Calculations on Ti₂Cd₄O (P3̄m1) with DFT (r2SCAN) yield a magnetic moment of 0.0 μB/atom. With DFT (r2SCAN), we obtain for ThFe₄Si₄ (I4/mmm) a magnetic moment of 0.0 μB/atom. With DFT (r2SCAN), we obtain for CrV₂O₇ (P1̄) a magnetic moment of 0.0 μB/atom. Calculations on half-Heusler TiCoSb with DFT (PBE) yield a magnetic moment of 0.0 μB/atom. With DFT (r2SCAN), we obtain for YMg₃N₃ (P6₃/mmc) a magnetic moment of 0.0 μB/atom. With DFT (r2SCAN), we obtain for SrPbCu2O4 (I4mm) a magnetic moment of 0.0 μB/atom. With r²SCAN+rVV10, we obtain for K₃Tl₂Bi₃ (Cmcm) a magnetic moment of 0.0 μB/atom. With r²SCAN+U, we obtain for CdNi3O6 (R3) a magnetic moment of 0.2 μB/atom. With r²SCAN+U, we obtain for BaNiCo3O8 (R-3m) a magnetic moment of 0.1 μB/atom. With DFT (r2SCAN), we obtain for La₃Ti₂O₇ (I4/mmm) a magnetic moment of 0.0 μB/atom. Calculations on CuFeCl4 (I-4) with r²SCAN+U (remark: the magnetic order is undecided) yield a magnetic moment of 0.8 μB/atom. With r²SCAN+U+rVV10, we obtain for NiGe(OH)₆ (R3) a magnetic moment of 0.0 μB/atom.